Simulation summary

free-standing (-111) slab of monoclinic (P21/c) Hf0.5Zr0.5O2 with 6 cation layers, Hf and Zr in alternate planes, bare, doped with 1 La for Hf and 1 interstitial H per 44 Å² cell, dopants in the second cation layer | r²SCAN on r²SCAN+rVV10 geometries (remark: not checked against measurements) | energy of solution of hexagonal La2O3 with uptake of H2O and formation of monoclinic HfO2 0.887 eV per La | doping-induced change in the vacuum level difference (dopant-side surface minus opposite surface) 0.59 eV
single gas-phase pair of neutral S and As atoms, lowest electronic state found, relative to the separate atoms | scalar-relativistic LDA (remark: not checked against measurements) | energy relative to the separated atoms at R = 1.1 Å 54.67 eV | energy relative to the separated atoms at R = 1.2 Å 33.63 eV | energy relative to the separated atoms at R = 1.3 Å 19.22 eV | energy relative to the separated atoms at R = 1.4 Å 9.583 eV | energy relative to the separated atoms at R = 1.5 Å 3.300 eV | energy relative to the separated atoms at R = 1.6 Å -0.672 eV
a-ZrO2, reaction Zr-O + NH3 → Zr-NH2 + H-O of one molecule with one Zr-O bond, at one 2.02 Å bond picked as typical, with the attacked Zr bonded to 7 O, and the leaving O to 3 Zr at angles of 107° and 145° to the bond | transition-state theory on r²SCAN+rVV10 (remark: not checked against measurements; a learned potential made the glass; other bonds change too; the search is unsure in glasses with a metal; rough, as the saddle's unstable mode wasn't resolved; the attacked bond doesn't fully break; no tunnelling or back reaction) | base-10 logarithm of the per-bond reaction rate in s⁻¹ under equilibrium with the gas phase (p = 1 bar, T = 400 °C) -18.1 | base-10 logarithm of the per-bond reaction rate in s⁻¹ under equilibrium with the gas phase (p = 1 bar, T = 900 °C) -8.6
Si2N2O [Cmc21], Zn on Si's site, charge 0, spin 1, about C1 symmetry, nucleus: Zn with 1 O at 1.82 Å and 3 N at 1.92 to 1.99 Å, part of the defect, 1.95 Å from the atom with the most spin | hybrid DFT (HSE06) (remark: the isotropic part lacks core polarization) | zinc-67 hyperfine interaction along the principal axis of weakest coupling -16.5 MHz | intermediate-magnitude principal value of the ⁶⁷Zn hyperfine tensor -20.0 MHz | largest-magnitude principal value of the ⁶⁷Zn hyperfine tensor -21.5 MHz
TiO2 (anatase, 8 f.u.) with 1 of the Ti sites occupied by Pb and 1 of the O sites vacant, lowest arrangement found, stress-free, space group Cm, the ideal anatase cell's axes a ≤ b | r²SCAN+rVV10 (remark: not checked against measurements; the anatase cell is partly reconstructed) | length of lattice vector a 3.625 Å | b-axis length 3.829 Å | unit-cell edge length c 10.580 Å | formula-unit volume 36.33 Å3 | max(abs(α − 90°), abs(β − 90°), abs(γ − 90°)) 8.2 degrees
wurtzite ZnO co-doped with Li (25% of cation sites) and Al (25% of cation sites), stress-free, one quasi-random Zn24Li12Al12O48 cell | r²SCAN+rVV10 | average Born effective charge of O perpendicular to the c axis -1.90 e | mean Z*_33 of O (3 ∥ c) -1.97 e
gas-phase reaction Si(CH3)3(NHSi(CH3)3) + Si(OH)(OSiH3)3 → Si(CH3)3(OSi(OSiH3)3) + Si(CH3)3(NH2), second reactant: a molecular model of a lone silanol; surface modeled: silica | ωB97M-V//ωB97X-D3(BJ) (remark: not checked against measurements) | activation enthalpy ΔH‡ at 298 K for the singlet pathway from isolated reactants 49.1 kJ mol⁻¹
alpha-quartz germanium(IV) oxide [P3_121], nitrogen on the oxygen site, charge -1 | DFT (r2SCAN) | Ge Bader charge (one atom, 3.2 Å from the defect center) 2.50 e | O Bader charge (one atom, 3.3 Å from the defect center) -1.26 e | O Bader charge (one atom, 3.4 Å from the defect center) -1.26 e | O Bader charge (one atom, 3.5 Å from the defect center) -1.26 e
gas-phase ion-pair formation e⁻ + Te(iPr)F → TeF⁻ + iPr⁺ + e⁻ | B2GP-PLYP-D3(BJ)//ωB97X-D3(BJ) (remark: not checked against measurements) | thermochemical threshold at 0 K 7.40 eV
P42/nmc-phase HfO2 (tetragonal), clamped to the polar phase's (111) plane at +1% biaxial strain, in its own lowest orientation | DFT-LDA (remark: the same calculation in r2SCAN+rVV10 missed its lab check) | energy relative to the polar o-phase (Pca2_1) film 67.2 meV per formula unit
cubic yttrium sesquioxide [Ia-3], antimony on the yttrium site, charge +2, on the Y site with 6 O at 2.28 Å, atom: O with 1 Sb at 2.03 Å and 3 Y at 2.35 to 2.43 Å, 2.0 Å from the defect | DFT (r2SCAN) | ground-state Bader charge of O -1.39 e | shift in the QTAIM atomic charge of O from its value in the defect-free crystal 0.08 e
amorphous In-Ga-Zn-O (In:Ga:Zn = 2:1:1), Ga atom (with a share of the trapped electrons; neighbours O at 1.82, 1.85 and 1.89 Å; nearest metal In at 2.89 Å; 1.63 Å from the defect) at an O vacancy (charge 0; the missing O was bonded to 2 In and 1 Ga; nearest metals Ga at 1.6 Å, In at 1.7 Å, In at 2.2 Å, Zn at 3.8 Å and In at 3.9 Å) | HSE06 ΔSCF on r²SCAN geometries (remark: not checked against measurements; a learned potential made the glass) | gallium 2p core-level binding energy minus its mean value in the film without defects 0.00 eV
(2×1) Si(100) with Cl on every dimer atom, one each, etch step (*Si)SiCl3 + Cl(g) → *Si• + SiCl4(g) (Cl• breaking the last Si-Si back bond; once the site has reacted with 2 Cl2; Ge in place of one of the site's Si neighbours), 1.18 nm² cell | r²SCAN+rVV10 (remark: includes the strain of a crowded layer; without the halogen atom's spin-orbit coupling) | ΔZPE of the transition state relative to the separated reactants 0.00 eV | ZPE correction to the adsorption energy before reaction 0.01 eV | zero-point vibrational energy correction to the overall reaction energy, separated reactants to separated products 0.02 eV
hafnon (hafnium(IV) silicate), pair made of yttrium on the hafnium site and a hydrogen interstitial, charge 0, C1 symmetry, atom: the defect's H, with 1 O and 1 Y as neighbours | DFT (r2SCAN) | maximum eigenvalue of the atom's 3×3 on-site Hessian block (all other atoms frozen) 37.4 eV/Å² | on-site force constant along the intermediate principal axis (all other atoms fixed) 4.84 eV/Å² | lowest eigenvalue of the single-atom Hessian (all other atoms frozen) 2.27 eV/Å² | decrease in harmonic zero-point energy on replacing hydrogen with deuterium 90 meV
a-InGaZnO4 obtained at a quenching rate of 270 K ps⁻¹, O atom (neighbours Zn at 1.84 Å (which has 3 O), Zn at 1.94 Å (5 O), In at 2.03 Å (6 O)), defect-free, quenched sample 3, 1 eV broadening, energy scale calibrated to ZnO's measured peak | LAK with a full core hole on r²SCAN geometries (remark: not checked against measurements; a learned potential made the glass) | O K-edge XAS peak cross-section (1st of 3 peaks) 0.82 Mb | X-ray absorption cross-section σ at the 2nd of 3 O K-edge peaks 0.71 Mb | σ_abs at the 3rd of 3 O K-edge peaks 0.79 Mb
gas-phase reaction MoH4 → MoH3 + H | r²SCAN-D4//PBE0-D3(BJ) (remark: not checked against measurements) | bond dissociation enthalpy at 298 K 247.3 kJ mol⁻¹
C substituting for Si at the Σ5 (310)[001] symmetric tilt grain boundary in fluorite CoSi2, 1.12 solute atoms per nm² | DFT (r2SCAN) (remark: not checked against measurements; a lower structure may exist) | segregation energy at the most favorable site relative to the corresponding bulk CoSi2 site, negative if segregating -2.13 eV
Mo(NH2)(PF3)2 adsorbed on the Mo/N-terminated (001) surface of β-Mo2N | r²SCAN+rVV10//rev-vdW-DF2 (remark: the same calculation in rev-vdW-DF2 missed its lab check; some starts fell apart, so it may be short-lived) | formation energy w.r.t. Mo(s) + HF(g) + PH3(g) + NH3(g) + H2(g) -6.49 eV
gaseous CF, name: carbon monofluoride | ωB97X-D3(BJ) | E_ZPE 0.083 eV | vibrational constant ω_e 1331 1/cm
a-Si3N4 with an areal density of 4.3 per nm² for NH2 and 4.3 per nm² for NH, reaction N-H* + HfCl4 → N-HfCl3* + HCl at a full inhibitor layer of butanal (bound by butanal → C4H8O*; 0.9 per nm²), 1.16 nm² cell, gas at 10 Pa | transition-state theory on HSE06-D3(BJ)//r²SCAN+rVV10 (remark: not checked against measurements; from a constrained structure, not a true saddle; its edge-sharing tetrahedra may be unusually reactive; one patch of a glass that a learned potential made; the slab has a lower form; with estimated vibrations) | log10 of the net rate per site in s⁻¹ at 150 °C, ignoring competing reactions 3.2 | log10 of the net rate per site in s⁻¹ at 250 °C, ignoring competing reactions 4.1 | log10 of the net rate per site in s⁻¹ at 350 °C, ignoring competing reactions 4.1
otherwise H-covered 4H-SiC(0001) with bilayer steps, reaction SiH4(g) → SiH3* + H* (dissociative adsorption; SiH3 goes to the C atom and H to the Si atom) at an atom of a step's edge and a top atom bonded to it (bare C and bare Si), 2.62 nm² cell | rev-vdW-DF2//r²SCAN+rVV10 (remark: r2SCAN+rVV10 missed its lab check on barriers) | activation barrier relative to the adsorbed state 0.19 eV | E_TS relative to separated reactants -0.22 eV | reverse activation barrier E_a(rev) 2.27 eV
regular C-C bond near the interface of SiO2 with the (0001) and (000-1) faces of 4H-SiC (model 4), 1.1 Å into the 4H-SiC from interface 1, the Si face, (0001), of 4H-SiC against SiO2, total charge +1, reaction: among the atoms of C-H-C, a step that breaks C-H and forms C-C and O-H | hybrid DFT (HSE06) (remark: one path at one site in one model; a more direct path may be much lower; not checked against measurements) | ΔE‡ (forward) 1.43 eV
a-GaZnO (Ga:Zn = 1:5), 78 O atoms, defect-free, quenched sample 1 | DFT (r2SCAN) (remark: not checked against measurements; a learned potential made the glass) | initial-state O 1s XPS shift (std. dev. over atoms) 0.35 eV | most negative O 1s core-level binding-energy shift from the average (initial-state approximation) -0.86 eV | most positive initial-state O 1s chemical shift from the average binding energy of these oxygen atoms 1.13 eV
Al2O3-covered, cation-terminated In0.5Ga0.5As(001), As atom (bonded to 2 Ga at 2.42 to 2.49 Å and 2 In at 2.64 to 2.66 Å; 4.0 Å from the defect's centre; 7.8 Å into the In0.5Ga0.5As from the interface) at an As vacancy (charge +1; 7.9 Å into the In0.5Ga0.5As from the interface) in a stack | PBEsol ΔSCF on HSE06 geometries (remark: atoms' shifts narrowly missed their lab check; one small model of the interface; the alloy is an ordered stand-in) | As 3d XPS peak shift towards higher binding energy from the mean peak position inside defect-free In0.5Ga0.5As 0.34 eV | initial-state part of ΔE_B(As 3d) w.r.t. the mean E_B of interior sites in In0.5Ga0.5As with the defect absent 0.37 eV | screening contribution to the As 3d core-level shift, referenced to the average inside the In0.5Ga0.5As without the defect -0.03 eV
amorphous In-Ga-Zn-O (In:Ga:Zn = 1:1:4), O atom (neighbours Zn at 1.93 Å (which has 4 O), Zn at 1.94 Å (4 O), Zn at 1.94 Å (4 O), In at 2.16 Å (6 O)), defect-free, quenched sample 2, 1 eV broadening, energy scale calibrated to ZnO's measured peak | LAK with a full core hole on r²SCAN geometries (remark: such values missed their lab check; a learned potential made the glass) | O K-edge XANES onset energy at σ = 0.25 Mb 532.15 eV | E_centroid (O K-edge XAS, 528–548 eV) 538.96 eV | 1st peak energy in O K-XANES (of 4 peaks) 534.6 eV | O K-edge absorption peak energy (2nd of 4 peaks) 536.6 eV | O K-edge absorption peak energy (3rd of 4 peaks) 538.0 eV | energy of the 4th of 4 peaks in the oxygen K-edge X-ray absorption spectrum 541.6 eV
bixbyite In2O3 [Ia-3], N on O's site next to a vacancy of In, charge +4, C1 symmetry, local vibrational mode: the 3rd highest of 6 found about its light atoms, mainly a stretch of O-N | DFT (r2SCAN) (remark: further local modes may be missing) | fractional contribution to the kinetic energy of the mode from one oxygen atom located 1.30 Å from the defect nitrogen 0.41 | fractional contribution to the kinetic energy of the mode from one oxygen atom located 1.24 Å from the defect nitrogen 0.24 | fractional contribution to the kinetic energy of the mode from one oxygen atom located 1.23 Å from the defect nitrogen 0.24 | fraction of the mode's kinetic energy localized on the defect's N atom 0.12
BH2Br adsorbed on the W(110) surface | optB88-vdW//rev-vdW-DF2 (remark: the same calculation in rev-vdW-DF2 missed its lab check) | adsorbate binding energy (negative = attractive) -2.91 eV | reaction energy to form it from the gases BH3, HBr and H2 -3.76 eV
zinc-blende indium monophosphide, pair made of a phosphorus-on-indium antisite and silicon on the indium site, charge +1, Cs symmetry, local vibrational mode: the 2nd highest of 10 found about its light atoms | DFT (r2SCAN) (remark: the defect has a further local mode, which wasn't calculated; further local modes may be missing) | fraction of the mode's kinetic energy localized on the defect's Si atom 0.55 | kinetic energy fraction of the mode localized on a P neighbor at 2.29 Å from the defect Si 0.28 | kinetic energy fraction of the mode localized on a P neighbor at 2.34 Å from the defect Si 0.06 | kinetic energy fraction of the mode localized on a P neighbor at 2.33 Å from the defect Si 0.06 | kinetic energy fraction of the mode localized on a P neighbor at 2.21 Å from the defect Si 0.03 | angle between ⟨100⟩ and the displacement of the defect Si atom 26 degrees
amorphous In-Ga-Zn-O (In:Ga:Zn = 1:3:2), Zn atom (bonded to 5 O; to 4 O without the defect; 2.46 Å from the defect) at interstitial H (charge +1; as a hydroxyl; nearest metals Zn at 2.4 Å, In at 2.4 Å, Zn at 2.5 Å, Zn at 2.7 Å and Zn at 2.7 Å) | DFT (r2SCAN) (remark: not checked against measurements; a learned potential made the glass; without the cell's charged background, about 0.2 eV higher per unit of positive charge; with the core hole its sign may differ) | initial-state ΔBE(Zn 1s) vs. the Zn mean in the defect-free film -0.15 eV | ΔE_B(Zn 1s, initial state) with respect to the same site in the defect-free cell 0.21 eV
SiHF2/C54-TiSi2(111) (Si-terminated) | rev-vdW-DF2 | net charge of the adsorbed species by Bader analysis -0.36 e | Δφ on adsorption at 1.36 nm² per adsorbate 0.54 eV | largest harmonic frequency of the adsorbed species 2079 1/cm
tetragonal (P42/nmc) Hf0.5Zr0.5O2 with Y on 6.25% of the cation sites, compensating vacancies on 1.56% of the O sites and uncompensated vacancies on 3.12% of the O sites, stress-free, one quasi-random Hf15Zr15Y2O61 cell | hybrid DFT (HSE06) (remark: the same calculation in r2SCAN+rVV10 missed its lab check) | one third of the trace of the static dielectric tensor at fixed strain 40.4 | minimum principal value of the static relative permittivity tensor at fixed strain 21.2 | second-largest principal static permittivity at constant strain 48.8 | largest principal static dielectric constant at fixed strain 51.4
ZrO2 (monoclinic, (010) orientation) between TiN(001) electrode layers, Zr atom (bonded to 7 O at 2.01 to 2.79 Å and 1 N at 2.64 Å; 2.7 Å into the monoclinic ZrO2(010) from the electrode's outer plane) in a stack | PBEsol ΔSCF on r²SCAN geometries (remark: atoms' shifts narrowly missed their lab check; one small model of the interface; the stack has a lower, rebuilt form; the stack's own moments are left out; a final state screened by an electron from the metal, up to 1 eV under the poorly screened one; the oxide's binding energies are probably too high) | offset of the solid's Fermi-referenced Zr 3d binding energy from the vacuum-referenced Zr 3d ionization energy of gaseous ZrF4 -8.59 eV